First-principles data

In the lab, BP (cubic, F-43m) shows a formation enthalpy of -27.6 kcal/mol (298 K). GGA-PBEsol gives BP in Fm-3m a formation energy of 0.54 eV/atom.
GGA-PBEsol predicts that SnSi3 in P3m1 has a shear modulus (Hill average) of 41.55 GPa, a Young's modulus (Hill average) of 104.8 GPa, an elastic constant C11 of 129.5 GPa, an elastic constant C12 of 52.36 GPa, an elastic constant C13 of 32.36 GPa and an elastic constant C33 of 168.2 GPa.
GGA-PBEsol predicts that Ga2AlP3 in #44 (remark: without LO-TO splitting) has a highest zone-center phonon frequency of 434 cm-1.
In experiments on unstrained ZrN (Fm-3m), the electron–phonon coupling constant is 0.67. GGA-PBEsol gives rock salt ZrN in #225 (+0.75% [110]/[001] shear strain) an electron-phonon coupling constant λ of 0.694 and an electrons' mean free path at 300 K of 6.090 nm.
In experiments on unstrained SiC (3C, F-43m), the electron mass is 0.32 m_e (conductivity). MS2 predicts that 3C-SiC (uniaxial [110] strain of +1.2%) (remark: doubtful: the result may have an error that comes from the set-up or the analysis) has a mean electron effective mass of 0.30 m_e.
Experiment gives AlP (F-43m) an electron mobility of 80 cm²/(V s) (zincblende, 300 K, intrinsic). PBEsol on HSE06 bands + spin-orbit coupling predicts that zinc-blende AlP in F-43m has an electron mobility at 300 K (mean over directions) of 526.0 cm²/(V s), an electron mobility at 300 K (along the stress) of 526.0 cm²/(V s), an electron mobility at 300 K (across the stress, on average) of 526.0 cm²/(V s), a hole mobility at 300 K (mean over directions) of 96.27 cm²/(V s), a hole mobility at 300 K (along the stress) of 96.27 cm²/(V s) and a hole mobility at 300 K (across the stress, on average) of 96.27 cm²/(V s).
GGA-PBEsol predicts that LaPdPb2 in #123 has a transverse speed of sound in a polycrystal of 1.557 km/s and an elastic Debye temperature of 177.7 K.
GGA-PBEsol predicts that CsBi in P4/mmm has a bulk modulus of 25 GPa.
Stillinger-Weber (force field) predicts that HgZn2S3 in #119 has a shear modulus (Hill average) of 21.75 GPa, a Young's modulus (Hill average) of 59.62 GPa, an elastic constant C11 of 117.9 GPa, an elastic constant C12 of 53.45 GPa, an elastic constant C13 of 62.00 GPa and an elastic constant C33 of 100.5 GPa.
r²SCAN predicts that rock-salt TiC in Fm-3m (remark: without LO-TO splitting) has a highest zone-center phonon frequency of 510 cm-1.
B3PW91 predicts that alpha-GeTe in R3m (at 2 GPa) has a computed smallest direct gap of 1.280 eV.
GGA-PBEsol gives rock-salt ScS in Fm-3m (at 7.5 GPa) a bulk modulus of 142 GPa.